Simulation summary

| Compound | Functional | Remark | Result | lab value |
|---|---|---|---|---|
| trigonal NiTe$_{2}$(0001)/rhombohedral GeSb$_{2}$Te$_{4}$(0001) interface, fit 2 | r2SCAN+rVV10 | - | smallest cross-interface atomic separation 3.52 Å; dipole-induced potential shift at the interface 0.188 eV | - |
| bilayer Mg2Ga2Se5 | r2SCAN+rVV10 | this method failed a lab check: work of separation | work of adhesion 0.255 J/m^2 | - |
| cubic NiAl(111)/tetragonal Ga$_{2}$Te$_{5}$(100) interface | r2SCAN+rVV10 | this method failed a lab check: work of separation | interfacial work of separation 1.67 J/m^2 | - |
| hexagonal MgTe(10-10)/orthorhombic Ag2BaSnSe4(001) interface | r2SCAN+rVV10 with HSE06 band edges | - | valence-band edge of MgTe above that of Ag$_{2}$BaSnSe$_{4}$ -0.850 eV; conduction-band edge of MgTe above that of Ag$_{2}$BaSnSe$_{4}$ 1.39 eV | - |
| monoclinic Cu$_{2}$GeS$_{3}$(010)/orthorhombic LiC(101) heterointerface, fit 2 | r2SCAN+rVV10 with HSE06 band edges | - | valence-band edge of Cu$_{2}$GeS$_{3}$ above that of LiC 1.98 eV; conduction-band edge of Cu$_{2}$GeS$_{3}$ above that of LiC -1.44 eV | - |
| tetragonal PdHg(101) on an α-CdP$_{2}$(110) substrate | r2SCAN+rVV10 with HSE06 band edges | this method failed a lab check: a barrier's change between two metals on one substrate | Φ$_{Bn}$ 1.11 eV; Φ$_{Bp}$ 1.01 eV | - |
| hexagonal InGaO$_{3}$(0001)/hexagonal MoS$_{2}$(0001) interface | r2SCAN+rVV10 | - | interfacial work of separation 0.294 J/m^2; smallest cross-interface atomic separation 3.07 Å; dipole-induced potential shift at the interface 0.647 eV | - |
| interface between CuAu(101) and Al$_{2}$O$_{3}$(100) (β-gallia type) | r2SCAN+rVV10 with HSE06 band edges | - | Φ$_{Bn}$ 2.99 eV | - |
| AlAs/AlSb$_{0.375}$As$_{0.625}$ interface, strained to GaAs (001) | HSE06 + spin-orbit coupling | - | conduction-band edge of AlSb0.375As0.625 above that of AlAs -0.0154 eV; valence-band edge of AlAs above that of AlSb0.375As0.625 -0.773 eV; calculated band gap of AlAs 1.97 eV; calculated band gap of AlSb0.375As0.625 1.18 eV | - |
| orthorhombic SiS$_{2}$(010)/orthorhombic Sr$_{3}$Sn$_{2}$O$_{7}$(100) interface, fit 2 | r2SCAN+rVV10 | - | interfacial work of separation 0.272 J/m^2; smallest cross-interface atomic separation 3.26 Å; dipole-induced potential shift at the interface -0.152 eV | - |
| cubic BaF$_{2}$(111)/orthorhombic Ag$_{3}$AsS$_{4}$(010) heterointerface | r2SCAN+rVV10 with HSE06 band edges | - | valence-band edge of BaF$_{2}$ above that of Ag$_{3}$AsS$_{4}$ -3.15 eV; conduction-band edge of BaF$_{2}$ above that of Ag$_{3}$AsS$_{4}$ 4.10 eV | - |
| TaN on Ge(001) | r2SCAN with HSE06 band edges | this method failed a lab check: a barrier's change between two nitrides or other such compounds on Si or Ge | Φ$_{Bn}$ 0.621 eV; Φ$_{Bp}$ 0.0317 eV | TaN on Ge: Schottky barrier for electrons 0.22 eV (n-type, sputtered nitride with 54.2% N) |